Formula & Symmetry & System & Method & Result \\
\hline
Sn$_2$GeSiO$_8$ & Cmm2, No. 35 & biaxial ε$_∥$ = -2.4%, (010) plane & DFT-PBEsol & longest Si bond length in the first coordination shell 1.873 Å; strain perpendicular to the (010) plane 0.946 % \\
β-NaFeO2-type MgSiN$_2$ & - & - & DFT-PBEsol & longest Si bond length in the first coordination shell 1.763 Å \\
VTiTaHfSi₈ & Cm & uniaxial strain ε = -1% along [010] & DFT-PBEsol & longest Si bond length in the first coordination shell 2.839 Å; average strain perpendicular to the loading direction 0.321 % \\
Ge$_3$Si$_3$N$_8$ & C2, No. 5 & biaxial ε$_∥$ = -1.5%, (001) plane & DFT-PBEsol & longest Si bond length in the first coordination shell 1.751 Å; strain perpendicular to the (001) plane 0.890 % \\
Si$_2$CN$_4$ & Aea2, No. 41 & biaxial ε$_∥$ = -1.2%, (001) plane & DFT-PBEsol & longest Si bond length in the first coordination shell 1.725 Å; strain perpendicular to the (001) plane 0.376 % \\
SnSiO$_4$ & C2, No. 5 & biaxial ε$_∥$ = -1.5%, (100) plane & DFT-PBE & longest Si bond length in the first coordination shell 1.643 Å; strain perpendicular to the (100) plane 0.409 % \\
orthorhombic ZnSiN2 & Pna21 & -0.5% biaxial strain in the (001) plane & DFT-r2SCAN & longest Si bond length in the first coordination shell 1.746 Å; strain perpendicular to the (001) plane 0.223 % \\
WGeSiO$_6$ & P2, No. 3 & biaxial ε$_∥$ = +2%, (001) plane & DFT-PBE & longest Si bond length in the first coordination shell 1.648 Å; strain perpendicular to the (001) plane -1.512 % \\
orthorhombic Sr$_2$Si & - & - & DFT-PBE & longest Si bond length in the first coordination shell 3.839 Å \\
Ge$_5$Si$_3$ & Cm, No. 8 & +4.5% [100] uniaxial strain & DFT-PBEsol & longest Si bond length in the first coordination shell 2.478 Å; average strain perpendicular to the loading direction -0.724 % \\
W$_3$Ge$_2$Si$_4$ & Fmm2, No. 42 & biaxial ε$_∥$ = -0.8%, (010) plane & DFT-r2SCAN & longest Si bond length in the first coordination shell 2.689 Å; strain perpendicular to the (010) plane 0.275 % \\
Si2CO6 & C2 & +1.2% uniaxial strain along [010] & DFT (LDA) & longest Si bond length in the first coordination shell 1.639 Å; average strain perpendicular to the loading direction -0.325 % \\
bridgmanite (MgSiO3) & Pnma & +1.5% uniaxial strain along [100] & DFT-PBEsol & longest Si bond length in the first coordination shell 1.806 Å; average strain perpendicular to the loading direction -0.332 % \\
GeSi4C4Sn & Imm2 & +2% biaxial strain in the (001) plane & DFT-PBE & longest Si bond length in the first coordination shell 1.967 Å; strain perpendicular to the (001) plane -1.338 % \\
Si$_2$GeSn & Pmm2, No. 25 & biaxial ε$_∥$ = +3%, (001) plane & DFT (LDA) & longest Si bond length in the first coordination shell 2.567 Å; strain perpendicular to the (001) plane -2.685 % \\
B27 TiSi & - & at 4 GPa & DFT-PBE & longest Si bond length in the first coordination shell 2.743 Å; relative volume change -2.584 % \\